First-principles data

| crystal | symmetry | theory | net magnetic moment [μB per atom] |
|---|---|---|---|
| BaZn3(NH2)3ClF4 | P1 | DFT-HSE06 | 0.00 |
| rhombohedral RhSiSe₃ | #148 | r²SCAN+rVV10 | 0.00 |